DFT results

| Formula | Space group | Case | Functional | Remark | Result |
|---|---|---|---|---|---|
| a Si dangling bond (backed by two Ge and one O) near the interface of HfO2/SiO2 on Si0.75Ge0.25(001) strained to Si | - | 0.4 Å into the Si0.75Ge0.25 from interface 4, the lower (001) face of Si0.75Ge0.25 against SiO2, total charge 0, reaction: among the atoms of Si-Cl + H2O, a step that breaks Si-Cl and forms Si-O, Hf-Cl and Cl-H | r2SCAN+rVV10 | one path at one site in one model; not checked against measurements | ΔE of the final state (reference: passivated site alone at q = 0 and free H₂O) -1.09 eV |
| Si(111), with one Cl on each top Si atom, after adsorbing 10.4 Cl per nm² | - | removal of one surface atom as SiCl2(g), 1.15 nm² cell | HSE06//r2SCAN+rVV10 | not checked against measurements; a rebuilt layer, which a real surface needn't reach; an upper bound | E_rem, lowest value among the sites found, any ligands sourced from the surface 3.11 eV |
| reaction SiH₂Cl₂(g) + Si₂Cl₆(g) → SiH₂ClSiCl₃(g) + SiCl₄(g) | - | - | ωB97X-D3(BJ) | - | internuclear separation of the reacting Si–Cl bond in the first reactant 2.04 angstrom; Mayer bond order of the first reactant's reacting silicon–chlorine bond 1.18; Hirshfeld atomic charge on silicon in reactant 1 0.35 e; bond length r(Si–Si) for the reacting bond of reactant 2 2.31 angstrom; Mayer bond index of the reacting Si–Si bond of the second reactant 0.90; q_Hirshfeld(Si) at the reaction site in reactant 2 0.24 e |
| C at the Σ13 (431) symmetric tilt grain boundary about [-111] in bcc Mo | - | energetically preferred interstitial position, 1.01 nm² of boundary area per solute atom | r2SCAN | this method missed its lab check | E_seg vs. interstitial solute in bulk Mo (E_seg < 0: segregation favored) -1.77 eV |
| Ti in place of one Rh atom 4.5 Å below the stepped Rh(211) surface | - | - | rev-vdW-DF2 | - | height of Ti relative to the top atomic plane of the clean surface -4.55 angstrom; distance of Ti from the ideal lattice position 0.01 angstrom; r(Ti–nearest Rh) 2.66 angstrom; atoms-in-molecules (AIM) charge of titanium 1.38 e; greatest distance moved by a host atom 0.04 angstrom |
| BAs | F-43m | extrinsic stacking fault on (111) | LDA on r2SCAN geometries | - | potential energy offset for electrons across the fault, cation-face side minus anion-face side -0.057 eV |
| bare W(110) | - | Mo(CO)6 adsorbed on a full inhibitor layer of N,N-dimethylaniline (bound by PhNMe2 → C8H10N* + ½ H2; 2.0 per nm²), 1.48 nm² cell | transition-state theory on optB88-vdW//r2SCAN+rVV10 | not checked against measurements; with estimated vibrations | log10 k_des (k_des in s⁻¹) for desorption of the intact molecule at 150 °C 12.0 |
| amorphous In-Ga-Zn oxide (In:Ga:Zn = 3:1:2) | - | In atom (bonded to 5 O; 3.78 Å from the defect) at an O vacancy holding two H (charge 0; as two H on metals; the missing O was bonded to 2 In and 1 Ga; nearest metals In at 1.8 Å, Ga at 2.1 Å, In at 2.4 Å, Ga at 3.1 Å and Zn at 3.4 Å) | r2SCAN | not checked against measurements; a learned potential made the glass; includes a lasting rearrangement of the glass; with the core hole its sign may differ | In 1s binding energy shift in the initial-state approximation, relative to the In mean in the pristine film 0.33 eV; initial-state indium 1s core-electron binding energy minus that of the same atom without the defect 0.15 eV |
| F on O's site in amorphous InGaZnO4 (cooled at 3 K/ps) | - | at an O site originally bonded to Ga at 1.84 Å, Ga at 1.86 Å, In at 2.20 Å, Fermi level at the conduction band minimum, against ½F2 and ½O2 | HSE06 (relaxed in HSE06) | a learned potential made the glass; not checked against measurements; one site in one model | E^f (q = +1) 0.15 eV; E^f (q = -1) 1.29 eV |
| PF₃ on Ir(111) | - | supercell area of 1.03 nm² | harmonic free energies on rev-vdW-DF2 | rough, and ignores reactions | thermodynamic equilibrium coverage (T = 200 °C, p = 10 Pa PF₃) 3.9 per nm²; thermodynamic equilibrium coverage (T = 300 °C, p = 10 Pa PF₃) 3.9 per nm²; thermodynamic equilibrium coverage (T = 400 °C, p = 10 Pa PF₃) 3.9 per nm² |
| Al,Si-codoped polar orthorhombic (Pca2_1) Hf₀.₅Zr₀.₅O₂ with Al on 6.25% and Si on 3.12% of the cation sites and compensating vacancies on 1.56% of the O sites | - | no applied stress, random alloy modelled by one Zr₁₅Hf₁₄Al₂SiO₆₃ SQS, single-domain, axis convention: 1 the longest axis, 3 parallel to P on the fluorite-referenced branch | r2SCAN | not checked against measurements; the polar phase is strongly distorted | thin-film piezoelectric coefficient d33,f along c, substrate-clamped -4.00 pm/V |
| gas-phase reaction Mg(OiPr)2 → MgH(OiPr) + Me2CO | - | - | ωB97M(2)//PBE0-D3(BJ) | not checked against measurements; the saddle lies below the separated products | ΔH‡_298K for a single step 118.4 kJ/mol |
| one Fe atom on a free-standing graphene membrane with a F-terminated nanopore made by removing one six-membered ring, with 6 rim atoms bearing one F each | - | - | r2SCAN+rVV10 | this method missed its lab check; a lower state that displaces an atom of the sheet isn't counted | maximum binding energy over all sites, relative to the free atom (positive = bound) 1.00 eV; energy relative to bulk Fe at its deepest site 3.89 eV; lowest-energy-site energy with respect to an adatom on the pristine monolayer -0.34 eV |
| polar orthorhombic (Pca21) ZrO2 with Ni on 6.25% of the cation sites and compensating vacancies on 3.12% of the O sites | - | stress-free, one quasi-random Zr30Ni2O62 cell, uniform polarization reversal with the polar and spacer layers swapping roles | r2SCAN | the same calculation in r2SCAN+rVV10 missed its lab check; real films switch at far lower fields | ideal coercive field from the steepest point of the switching energy profile, forward 4.6 MV/cm; intrinsic switching field from the maximum slope of the energy path, backward 3.9 MV/cm |
| bond cleavage in Mo(NH)Br₄* yielding Mo(NH)Br₃* and Br* on the Mo/N-terminated (001) facet of β-phase Mo₂N | - | - | harmonic transition-state theory on r2SCAN+rVV10//rev-vdW-DF2 | the same calculation in rev-vdW-DF2 missed its lab check on barriers | log10(k_1/s⁻¹), forward step, T = 200 °C 9.6; log10(k_1/s⁻¹), forward step, T = 300 °C 10.2; log10(k_1/s⁻¹), forward step, T = 400 °C 10.5 |
| NH₂/NH-terminated amorphous Si₃N₄ (4.3 NH₂/nm², 4.3 NH/nm²) | - | reaction [C5H7O2]* + HfCp(NMe2)3 → NMe2* + [C5H7O2]Hf(C5H5)(NMe2)2 (HfCp(NMe2)3 = (cyclopentadienyl)tris(dimethylamido)hafnium) at a full inhibitor layer of acetylacetone (enol) (bound by Hacac + NH2* → C5H7O2* + NH3; 3.4 per nm²), less one molecule per cell,, 1.16 nm² supercell, gas pressure 10 Pa | transition-state theory on optB88-vdW//r2SCAN+rVV10 | not checked against measurements; from a constrained structure, not a true saddle; its edge-sharing tetrahedra may be unusually reactive; one patch of a glass that a learned potential made; the final products' energy is unknown; the slab has a lower form; with estimated vibrations | log10 of the net rate per site in s⁻¹ at 150 °C, ignoring competing reactions -43.7; log10 of the net rate per site in s⁻¹ at 250 °C, ignoring competing reactions -36.2; log10 of the net rate per site in s⁻¹ at 350 °C, ignoring competing reactions -31.0 |
| atomic H adsorbed on hydroxylated bixbyite In2O3(111), with 3.4 bridging OH per nm² | - | surface coverage 0.56 /nm² | r2SCAN+rVV10 | a self-trapped state could be lower; the gap nearly closes, so it's sensitive to the cell and method | ΔE_c,nl on adsorption (nonlocal dispersion term) -0.04 eV; zero-point vibrational energy difference upon adsorption 0.31 eV; highest harmonic vibrational frequency of the adsorbate 3640 cm⁻¹ |
| CH2CHCH2 adsorbed on Co/Si-terminated CoSi(100) precovered with 8.5 SiCl per nm² | - | 1.17 nm² cell | optB88-vdW//rev-vdW-DF2 | the same calculation in rev-vdW-DF2 missed its lab check on clean surfaces; the program warned about an electronic state; an adsorbed state may be short-lived; the search may have missed a lower arrangement of the layer; it binds differently on the clean surface | weakening of adsorption relative to the clean surface (positive if weaker) 2.09 eV |
| carbon | Fd-3m | (111) intrinsic stacking fault, at an electron carrier density n_e of 10×10^20 cm^-3 | PBEsol on r2SCAN geometries | not checked against measurements | fault energy per unit area 296 mJ/m² |
| the gas-phase dissociative ionization e⁻ + NiOCl → NiO + Cl⁺ + 2 e⁻ | - | - | PBE0-D3(BJ)//ωB97X-D3(BJ) | not checked against measurements | thermochemical threshold E_th(0 K) 16.65 eV |
| interstitial H atom close to the interface between SiO₂ and Si(001) (model no. 2) | - | Δz = 0.1 Å into Si from interface 2, 2 Si bonded in the +1 state, 1 Si in the -1 state | HSE06 | one site in one model | net spin magnetic moment in charge state -1 0.00 μ_B; minimum bond length at the H atom (H–Si bond), charge state -1 1.476 angstrom; Q(H) from IAO analysis, charge state -1 -0.14 e |
| amorphous mixed oxide of indium, gallium and zinc in the atomic proportions 1:3:2 | - | O atom (bonded to 2 Ga and 2 Zn; 2.85 Å from the defect) at an O vacancy holding one H (charge +1; as H on metal; the missing O was bonded to 1 Ga and 3 Zn; nearest metals Ga at 1.7 Å, Zn at 2.1 Å, Zn at 2.1 Å, Zn at 2.3 Å and Ga at 3.0 Å) | r2SCAN | such values missed their lab check; a learned potential made the glass; the sign means little, as η is near 1 | ¹⁷O C_Q 2.56 MHz; asymmetry parameter of the nuclear quadrupole interaction 0.92 |
| VSi2 | P6222 | free-standing 0.21 nm thick (0001) film, 1 atomic layer | PBEsol on rescaled r2SCAN geometries | - | N(E_F) 1.23 states/(eV atom) |
| tetragonal (P42/nmc) Hf₀.₅Zr₀.₅O₂ co-doped with 12.5 at.% Y and 12.5 at.% Ta (cation basis) | - | unstressed, disorder represented by a single Hf₁₂Zr₁₂Y₄Ta₄O₆₄ quasirandom cell | r2SCAN+rVV10 | - | average effective coordination number of Ta 4.9; average first-shell bond length of Ta 1.953 angstrom; average effective coordination number of O 3.2; average first-shell bond length of O 2.133 angstrom |
| rutile TiO2 with 1 Te for Ti in 16 formula units | - | stress-free, space group Cm, the ideal rutile cell's axes a ≤ b, single domain at 0 K and fixed strain | PBEsol | the same calculation in r2SCAN+rVV10 missed its lab check; functionals disagree on how polar it is; the cell is polar, so this may be a frozen ferroelectric's response; undoped rutile TiO2 comes out much too soft | mean static relative permittivity 530; static dielectric constant ε_0 in the a direction 530; total (electronic + ionic) dielectric constant along b 530; static dielectric constant along c 530 |
| diarsenic triselenide | C2/m | zinc replacing arsenic (Zn_As), 4i Wyckoff site, 6 Se neighbours, mean distance 2.68 Å | HSE06 | - | distance between Zn and its nearest neighbor Se in the -1 charge state 2.46 angstrom; displacement of Zn from the lattice site in charge state -1 0.49 angstrom |
| RuO(EtCp) adsorbed on Ru(10-15) | - | - | rev-vdW-DF2 | this method missed its lab check | formation energy taking Ru(s), CH₄(g), H₂O(g) and H₂(g) as the reference states 4.37 eV |
| monoclinic HfO2 | P21/c | interstitial Li, in the lowest form on its migration path | PBEsol | not checked against measurements | relaxation volume in charge state +1 with the Fermi level at the valence band maximum 2.2 Å^3; relaxation volume (charge state +1, electron reservoir at the CBM) 3.7 Å^3 |
| abstraction reaction SiH₂Cl₂ + SiH₃ → SiH₂Cl + SiH₃Cl in the gas phase | - | - | PW6B95-D3(BJ)//ωB97X-D3(BJ) | the same calculation in ωB97M-V missed its lab check on activation energies | activation enthalpy ΔH‡ at 298 K for the doublet pathway from isolated reactants 56.5 kJ/mol |
| the gas-phase protolysis Ru(EtCp)(dmpd) + CH3OH → Ru(CH3O)(dmpd) + EtCpH | - | EtCpH: 1-ethylcyclopentadiene, dmpd: 2,4-dimethylpentadienyl | transition-state theory with Eckart tunneling on PBE0-D3(BJ)//ωB97X-D3(BJ) | the same calculation in ωB97M-V missed its lab check on rates | log₁₀ of the rate coefficient in cm³ molecule⁻¹ s⁻¹ at 100 °C in the high-pressure limit -36.9; log₁₀ of the rate coefficient in cm³ molecule⁻¹ s⁻¹ at 200 °C in the high-pressure limit -31.9; log₁₀ of the rate coefficient in cm³ molecule⁻¹ s⁻¹ at 300 °C in the high-pressure limit -28.9; log₁₀ of the rate coefficient in cm³ molecule⁻¹ s⁻¹ at 400 °C in the high-pressure limit -26.7 |
| a-Ta₂O₅ with an OH site density of 4.7 sites/nm² | - | reaction [C2H3O2]* + Ru(tmm)(CO)3 → [C2H3O2]Ru(tmm)(CO)2* + CO (Ru(tmm)(CO)3 = tricarbonyl(trimethylenemethane)ruthenium) at a full inhibitor layer of acetic acid (bound by AcOH + OH* → C2H3O2* + H2O; 3.9 per nm²), less one molecule per cell,, surface cell area 1.27 nm² | r2SCAN+rVV10 | not checked against measurements; from a constrained structure, not a true saddle; one patch of a glass that a learned potential made; the slab has a lower form | ΔE_TS (vs. separated reactants) 0.77 eV; surface reaction barrier starting from the adsorbed state 1.93 eV |
| zincblende indium monoarsenide | - | gadolinium replacing indium (Gd_In) | DD-RSH-CAM | this method missed its lab check | only stable charge state q 0.00 e |